GeSb2Se2Te2 (No. 160), neutral vacancy on the tellurium sublattice (next to 3 Sb), 28-atom host supercell
functional: rVV10
theoretical HOMO-LUMO energy gap ΔEHL: 0.151 eV

ordered Ge0.875Si0.125 (No. 156), manganese substituting for silicon, sublattice concentration 1/4
functional: PBE
remark: doubtful: the moment doesn't fit the electron count, so bands are partly filled on this k-mesh
theoretical HOMO-LUMO energy gap ΔEHL: 0.000 eV